Computed values

formula & functional & remark & log10 of the rate constant for desorption in s⁻¹ at 200 °C & log10 of the rate constant for desorption in s⁻¹ at 300 °C & log10 of the rate constant for desorption in s⁻¹ at 400 °C \\
\hline
adsorbed CH3CHCHC(CH3)O on Al-terminated NiAl(100) & detailed balance with unit sticking on rev-vdW-DF2 & this method missed its lab check on binding energies & -16.2 & -10.1 & -5.8 \\
BHF2 on the (100) surface of rhodium & detailed balance with unit sticking on r2SCAN+rVV10//rev-vdW-DF2 & the same calculation in rev-vdW-DF2 missed its lab check on binding energies; some starts fell apart, so it may be short-lived & 13.3 & 13.3 & 13.3 \\